{"formula": "amorphous InGaZnO4", "case": "O atom (bonded to 1 In, 2 Ga and 1 Zn at 1.83 to 2.45 Å), defect-free quenched configuration #7", "xc": "HSE06 on r²SCAN geometries", "remark": "such values missed their lab check; a learned potential made the glass; the sign means little, as η is near 1", "C_Q(¹⁷O) [MHz]": 4.45}